Calculations on Y2ScInN4 (C2/m) with PBE yield a lattice parameter a of 11.04 angstrom, a b-axis length of 3.382 angstrom, a c-axis length of 5.871 angstrom, a mass density of 6.048 g cm⁻³, a mean NN distance of 2.345 angstrom and an interaxial angle β in the conventional cell of 99.77 degrees.